Computed values

[hybrid DFT (HSE06)] monoclinic zirconium dioxide, yttrium–yttrium defect pair (Y_Zr–Y_Zr), charge -1, spin 1/2, about C1 symmetry, nucleus: O with 1 Zr at 2.12 Å and 2 Y at 2.27 to 2.34 Å, with the most spin (remark: this charge is never the stable one): atomic p spin population ρp (PAW sphere) = 0.667 electrons
[hybrid DFT (HSE06)] wurtzite GaN (P63mc), Li on Ga's site next to interstitial F, charge -2, spin 1/2, about Cs symmetry, nucleus: N with 4 Ga at 1.93 to 1.98 Å, 2.84 Å from the atom with the most spin, mean of 2 alike: atomic p spin population ρp (PAW sphere) = 0.013 electrons
[hybrid DFT (HSE06)] wurtzite AlN (P63mc), S on N's site next to Ti on Al's site, charge +1, spin 1/2, about Cs symmetry, nucleus: N with 3 Al at 1.88 to 1.91 Å and 1 Ti at 1.91 Å, 1.91 Å from the atom with the most spin: atomic p spin population ρp (PAW sphere) = -0.018 electrons
[hybrid DFT (HSE06)] α-Al2O3 (R-3c), La on Al's site next to interstitial O, charge +2, spin 1, about C1 symmetry, nucleus: O with 4 Al at 1.86 to 2.02 Å, 4.81 Å from the atom with the most spin: atomic p spin population ρp (PAW sphere) = 0.083 electrons
[hybrid DFT (HSE06)] alpha-quartz silica (P3_221), hafnium–zirconium defect pair (Hf_Si–Zr_Si), charge -1, spin 1/2, about C1 symmetry, nucleus: O with 1 Si at 1.59 Å and 1 Zr at 1.97 Å, 1.97 Å from the atom with the most spin (remark: a lower, rearranged state exists): atomic p spin population ρp (PAW sphere) = 0.006 electrons
[hybrid DFT (HSE06)] HZO (HfZrO4) (Pc), nitrogen–nitrogen defect pair (N_O–N_O), polar orthorhombic phase, Hf and Zr in alternate (001) planes, charge +1, spin 1/2, on the O site with 1 Hf and 2 Zr at a mean 2.11 Å and the O site with 1 Hf and 2 Zr at a mean 2.11 Å, about C1 symmetry, nucleus: N with 1 N at 1.36 Å, 1 Zr at 2.06 Å and 1 Hf at 2.16 Å, part of the defect and with the most spin: atomic p spin population ρp (PAW sphere) = 0.356 electrons
[hybrid DFT (HSE06)] monoclinic HfO2 (P21/c), Ca on Hf's site next to N on O's site, charge +1, spin 1, on the O site with 3 Hf at a mean 2.08 Å, about C1 symmetry, nucleus: N with 1 O at 1.26 Å, 2 Hf at 2.30 to 2.93 Å and 1 Ca at 2.37 Å, part of the defect and with the most spin: atomic p spin population ρp (PAW sphere) = 0.905 electrons